Calculated properties

compound  space group  system  method  remark  result
Pt$_{3}$Au  Pm-3m  -  LDA  -  electronic DOS in a window of about ±0.4 eV centered on the Fermi energy 1.069 states/eV per atom
Rh3Pb2Se2  R-3m  neutral Se vacancy, 28-atom cell  PBEsol  -  electronic DOS in a window of about ±0.4 eV centered on the Fermi energy 0.543 states/eV per atom
YIn$_{3}$N$_{4}$  Pm-3m  -  rev-vdW-DF2  -  electronic DOS in a window of about ±0.4 eV centered on the Fermi energy 0.259 states/eV per atom; formation energy referenced to the Fm-3m phases of YN and InN 22.71 meV per atom
MgHf  R-3m  -  AM05  -  electronic DOS in a window of about ±0.4 eV centered on the Fermi energy 0.778 states/eV per atom
Pt$_{2}$CuAl$_{6}$  P-3m1  Al-site Ge ($\mathrm{Ge_{Al}}$) (next to 6 Al and 4 Pt), x_Ge = 16.7%  MS2  -  electronic DOS in a window of about ±0.4 eV centered on the Fermi energy 0.318 states/eV per atom
LaRh$_{3}$B  Pm-3m  B-site P ($\mathrm{P_{B}}$), 1-in-8 replacement  RPBE  doubtful  electronic DOS in a window of about ±0.4 eV centered on the Fermi energy 0.466 states/eV per atom
TiSeS  P-3m1  -  GFN1-xTB (tight binding)  doubtful: it relaxed to a cell whose proportions differ from the given one's by over 8%  electronic DOS in a window of about ±0.4 eV centered on the Fermi energy 0.785 states/eV per atom
nickel monosilicide  Pmmn  Si-site Al ($\mathrm{Al_{Si}}$), 1-in-16 replacement  LDA  -  electronic DOS in a window of about ±0.4 eV centered on the Fermi energy 0.258 states/eV per atom